DFT results

orthorhombic AlZnAg₂ [Pmm2] by r2SCAN, from the Fermi surface -> mean plasma frequency 7.72 eV
Fe3Rh5 [Cmmm] by r2SCAN meta-GGA -> volume 13.5 Å^3/atom
CaZr(BO3)2 [R-3] by r2SCAN meta-GGA -> theoretical density 3.64 g/cm³, formation energy with respect to competing phases 9 meV atom⁻¹, cohesive energy 6.89 eV atom⁻¹
Cu2CdGeTe3S [Cm] by r2SCAN meta-GGA -> compression modulus 56 GPa
3R-cuprous ferrite by r2SCAN+U -> shear modulus G 50 GPa, Young's modulus E 135 GPa
trigonal V₂Ga₄O₉ [P3̄c1] by r2SCAN+U with independent particles and r2SCAN+U's gap, where absorption reaches 1 per μm (remark: 1.24 eV above the gap) -> absorption onset (α = 1 μm⁻¹) 2.27 eV
rhombohedral In₂Y₂Te [R3̄m] by r2SCAN meta-GGA -> theoretical density 5.79 g/cm³, formation energy with respect to competing phases 323 meV atom⁻¹, cohesive energy 3.74 eV atom⁻¹, DOS(E_F) 0.64 per eV per atom
monoclinic V₆CdCu₉K₂O₂₆ [Pm] by r2SCAN+U -> theoretical density 4.57 g/cm³, formation energy with respect to competing phases 6 meV atom⁻¹
LaCu3Ru4O12 [Im-3] by Meep, on r2SCAN -> 193 nm extinction ratio as a wire-grid polarizer 31.5 dB, wire-grid polarizer transmittance at 193 nm 30 %
orthorhombic UGdTe₄ [Imm2] by r2SCAN meta-GGA -> formation enthalpy -1.24 eV atom⁻¹
orthorhombic Ti₂Ge₃ (021) [Cmce] by r2SCAN meta-GGA -> E_vac − E_F 4.09 eV
monoclinic SiTeS [C2/m] by HSE06 hybrid DFT -> computed E_g (direct) 2.82 eV, theoretical density 2.71 g/cm³, formation energy with respect to competing phases 22 meV atom⁻¹